DFT results

crystal & case & method & remark & weakening of adsorption relative to the clean surface (positive if weaker) [eV] \\
\hline
adsorbed HBr on Mo(321) with preadsorbed Br at 6.3 atoms/nm² & 1.11 nm² cell & rev-vdW-DF2 & this method missed its lab check on clean surfaces; it binds differently on the clean surface & 0.39 \\
HI adsorbate on the Al termination of θ-CuAl2(001) with an existing iodine adlayer of 6.8 atoms nm⁻² & 1.46 nm² cell & RPBE//rev-vdW-DF2 & the same calculation in rev-vdW-DF2 missed its lab check on clean surfaces; an adsorbed state may be short-lived & 0.09 \\
RhCl3 on Al/Rh-terminated RhAl(110) with 7.9 preadsorbed CH3 per nm² & 1.01 nm² cell & RPBE//rev-vdW-DF2 & the same calculation in rev-vdW-DF2 missed its lab check on clean surfaces; an adsorbed state may be short-lived; it may split as it lands & 3.70 \\
HI(ads) on Si-terminated t-MoSi2(112) (I precoverage = 6.5 nm⁻²) & 1.24 nm² cell & r²SCAN+rVV10//rev-vdW-DF2 & the same calculation in rev-vdW-DF2 missed its lab check on clean surfaces; the surface itself rearranges; an adsorbed state may be short-lived; the layer has a lower arrangement that the search missed & 0.03 \\